Computed values

compound & space group & theory & result \\
\hline
Ti2TaRh3 & P4/mmm & DFT-r2SCAN & formation energy -0.7 eV per atom \\
Zr2VMn3 & P63/mmc & DFT-r2SCAN & elastic constant (C11) 198 GPa; elastic constant (C12) 35.1 GPa; elastic constant (C13) 25.0 GPa; elastic constant (C33) 143 GPa; elastic constant (C44) 45.5 GPa \\
Sr2BiRuO6 & P21/c & DFT-r2SCAN & quadrupole coupling size (Bi) 43.2 MHz; highest NQR line (Bi) 7.13 MHz; field gradient Vzz (Ru) 0.73 ×10²¹ V/m²; field gradient's asymmetry (Ru) 0.67; quadrupole coupling size (Ru) 8.10 MHz; highest NQR line (Ru) 2.26 MHz \\
monoclinic NaTlW₂O₈ & P2/c & r2SCAN shifted to the HSE06 gap & refractive index at long wavelengths 2.16; electronic permittivity 4.65; refractive index at 589 nm 2.23; birefringence at long wavelengths 0.101; birefringence at 589 nm 0.115; Abbe number 21 \\
tetragonal Rb₄ICl₃ & I4/mmm & r2SCAN+rVV10 & electron effective mass 0.41 electron masses \\
rhombohedral CaSbO₃ & R3 & DFT-r2SCAN & electron mass (in the ab plane) 1.0 m_e; electron mass (along c) 1.1 m_e \\
Li2EuYF8 & I-4 & DFT-r2SCAN & electron density of states mass 34 m_e; effective density of conduction states at 300 K 5e+21 per cm³; distance to the conduction bottom of the other spin 3.75 eV; distance to the next valence band of its spin 0.00 eV; distance to the valence top of the other spin 1.43 eV \\
rhombohedral NiTi₄(PO₄)₆ & R-3 & r2SCAN+U & elastic constant (C15) -3.4 GPa \\